LAK gives tetragonal LiCa<sub>2</sub>PSe in P4/mmm, no. 123 (-4.5% biaxial strain parallel to (001)) a V/N of 24.4 Å³/atom. PET-OMAD-S (machine-learned potential) predicts that hexagonal YPt<sub>2</sub>Al<sub>3</sub> in P6/mmm, no. 191 has a min. optical phonon freq. at Γ (imag. as negative) of 79.47 cm⁻¹. LDA predicts that kappa-Co3AlC in Pm-3m has an E<sub>form</sub> of -0.33 eV atom⁻¹. HSEsol gives rhombohedral LaIr in R-3m, no. 166 (remark: doubtful) an average band velocity magnitude at E<sub>F</sub> of 2.942 10⁵ m/s. r²SCAN+D3(BJ) gives trigonal ZrTiGeS<sub>6</sub> in P3m1, no. 156 a harmonic average of the effective mass of holes over crystal directions of 0.280 m0. GGA-PBEsol gives Au1 Cu3 N1 in #221 (remark: without LO-TO splitting) an ω<sub>max</sub>(Γ) of 557 cm⁻¹. r²SCAN gives orthorhombic Mg<sub>3</sub>HfTi<sub>2</sub>Ir<sub>3</sub>Al<sub>3</sub> in Imm2, no. 44 a V/N of 15.5 Å³/atom. PET-OMat-S (machine-learned potential) predicts that Ni1 Si3 Ta1 Zr1 in #38 (remark: without LO-TO splitting) has an ω<sub>max</sub>(Γ) of 374 cm⁻¹. LDA predicts that tetragonal Sb<sub>3</sub>O<sub>4</sub>Br in P4/mmm, no. 123 has a conduction-band effective mass of 0.25 m0. HSE12s+SOC gives cubic CaLiYIn in F-43m, no. 216 a min. optical phonon freq. at Γ (imag. as negative) of 114.0 cm⁻¹. r²SCAN gives trigonal In<sub>6</sub>As<sub>5</sub>N in P31m, no. 157 a density ρ of 5.775 g/cm^3, a ⟨d<sub>NN</sub>⟩ of 2.442 Å, a unit cell dimension a of 7.229 Å, a unit-cell edge length c of 6.845 Å, an average nearest-neighbor distance around N (CN = 4) of 2.208 Å and an average nearest-neighbor distance around As (CN = 4) of 2.643 Å. r²SCAN+rVV10+SOC predicts that monoclinic LaY<sub>2</sub>Tl<sub>3</sub>Se<sub>6</sub> in C2/m, no. 12 has a calculated E<sub>g</sub> of 1.59 eV. GGA-PBEsol predicts that MgZnIn4O8 in R3m has a V/N of 12.6 Å³/atom. HSE06+D3(BJ) predicts that rhombohedral nickel monotelluride (NiTe) in R-3m, no. 166 has a calculated E<sub>g</sub> of 0.00 eV. r²SCAN gives hexagonal InGeSb in P6<sub>3</sub>mc, no. 186 a density of states within about 0.2 eV of the Fermi energy of 0.399 states/eV per atom. HSE gives orthorhombic Pb<sub>3</sub>CdTe<sub>2</sub>S<sub>2</sub> in Pmmm, no. 47 (remark: doubtful) a conduction-band effective mass of 0.19 m0.